At the r2SCAN+rVV10 level, CsLiRe2O8 (P-3) shows a formation energy of -2.0 eV/atom.
According to PBEsol, TiGeO₄ (P2₁2₁2, no. 18) has a magnetic moment of 0.0 μB/atom.
According to PBEsol, Ti2AlB2 (P-6m2) (compare: mixture) has a volume in PBEsol of 11.84 Å³ per atom and a formation energy in PBEsol of -0.824 eV per atom.
At the r²SCAN level, FeTeSe (Pmn2₁, no. 31) shows a volume of 19 Å³/atom.
At the PBEsol level, ScGa₂Al₃ (P4/mmm, no. 123) (wavelength: 633, thickness: 10) shows a least plasma energy over polarisations of 4.61 eV, a ratio of the second-greatest to the greatest of the three principal plasma energies of 1, a reflectance at 633 nm of 73 %, a plasmonic quality −ε1/ε2 at 633 nm of 0.52, a lightness L* of 89 and a redness a* of 0.00.
According to r²SCAN, CuHgSi₃As₅ (P1, no. 1) has a volume of 22 Å³/atom.
At the r2SCAN+rVV10 level, Rb₂PtCl₂F₄ (I4/mmm, no. 139) shows a largest Brillouin figure n⁷p²/ρv of 425 10⁻⁹ m² s/kg, a change of the mean refractive index with pressure of 39.10 10⁻³ per GPa, a largest stress-optic coefficient of 54.41 per TPa and a largest acousto-optic figure of merit for longitudinal sound of 228.53 10⁻¹⁵ s³/kg.
According to r2SCAN+rVV10, TlCa₂SbTe₄ (Cmmm, no. 65) has a static dielectric constant of 90.